DFT results

1. EuZnGe in P63/mmc, 151Eu Mössbauer spectrum: DFT-r2SCAN isomeric shift of Eu referred to EuF3 -9.1 mm/s, electric quadrupole interaction parameter eQV_zz for europium -0.48 mm/s, Vzz at the Eu nucleus -0.38 ×10²¹ V/m², electric field gradient asymmetry η at the europium nucleus 0.00
2. Ca2Au2In3 in C2/m: DFT-r2SCAN interband imaginary permittivity ε″ at 3 eV 8.6, interband imaginary permittivity ε″ at 5 eV 4.8
3. CsPaAt6 in R-3m: r²SCAN+rVV10 occupation n_6p per At atom 5.1, mean energy of the filled astatine 6p states measured from the valence band edge -1.86 eV
4. C10H15N9Zn in P-1: DFT-HSE06 calculated bandgap 3.17 eV